Calculated properties

compound, space group, case, method, remark, result
Cu2S, P43212, "temperature: 600, carriers: holes, doping: 19", r²SCAN, -, input longitudinal modulus for the AMSET calculation 146 GPa
cubic In₄Sb₃As, "P-43m, #215", -, r2SCAN+rVV10, -, density ρ 5.66 g/cm3; ΔE vs. competing phases 15 meV atom⁻¹; cohesion energy 2.98 eV/atom; DOS(EF) 0.002 per eV per atom
monoclinic Cu₂CdTiS₄, "Pc, #7", -, r²SCAN, -, density ρ 4.29 g/cm3; cohesion energy 4.03 eV/atom
hexagonal LaCu₂Al₃, "P6/mmm, #191", -, r²SCAN, -, net magnetic moment μ 0.00 Bohr magnetons per atom
Li2CaSnGeTe4, Cm, -, r2SCANh, -, net magnetic moment μ 0.00 Bohr magnetons per atom
monoclinic CaV₂O₆, "C2/m, #12", -, r2SCAN+U, -, net magnetic moment μ 0.00 Bohr magnetons per atom
orthorhombic CaFeO₃, -, -, "a learned potential, at 300 K with vibrations, on a structure that the potential relaxed and DFT didn't", -, vibrationally corrected equilibrium volume at 300 K (machine learning interatomic potential) 10.70 Å³/atom
monoclinic WMoO₆(010) surface, "P2₁/c, #14", -, r2SCAN+U, perhaps lowered by a distortion, surface formation energy 0.55 J m⁻²